Computed values

compound; symmetry; functional; bulk modulus B [GPa]
YPdIn intermetallic; P-62m; r²SCAN; 95
SrBi4Si3O13; P6_3; r²SCAN; 77